DFT results

With optB86b-vdW on r²SCAN geometries, we obtain for dissolved Ca in tantalum nitride in P-62m (rich limits set by the pure elements or spontaneous vacancies, ignoring other compounds) (remark: the same calculation in r2SCAN missed its lab check; may not be converged with the cell's size; this route is in doubt) an equilibrium activation energy of diffusion by Ta vacancies, from its most stable site (Ta-rich) of 7.00 eV and an equilibrium activation energy of diffusion by Ta vacancies, from its most stable site (N-rich) of 4.32 eV.